Calculated properties

formula & symmetry & method & result \\
\hline
H8Hf3Nb (111) & Pm-3m & r2SCAN & E_surf 1.3 J/m² \\
BiCdLi & F-43m & r2SCAN+rVV10 & mean atomic volume 26 A^3/atom \\
Al2LaV & Cmcm & r2SCAN & net spin moment 1.0 Bohr magnetons per atom \\
V2FeIr & Immm & r2SCAN & mean atomic volume 13 A^3/atom \\